compound & symmetry & method & remark & result \\
\hline
In$_2$Al$_2$Te$_5$S & No. 8 & rVV10 & - & highest zone-centre vibration of the computed cell 339.5 cm⁻¹; density of states within about 0.4 eV of the Fermi level 0.189 states/eV per atom \\
KGaSbH & R3m & DFT (PBEsol) & - & highest zone-centre vibration of the computed cell 1527 cm⁻¹ \\
CuAuSn2Sb2 & P-4m2 & DFT (PBEsol) & doubtful & highest zone-centre vibration of the computed cell 139.1 cm⁻¹ \\
In2Sb2Te5Se & Pm & r²SCAN+D3(BJ) & - & highest zone-centre vibration of the computed cell 177.3 cm⁻¹; energy of mixing from InSbTe3 and InSbSe3 in the R3m structure -1.767 meV/atom \\